First-principles data

V4Fe5Ga(110) slab (P4/mmm, no. 123), 8.0-Å-thick slab / PET-OMat-S (machine-learned potential) / surface energy 2.2 J m⁻²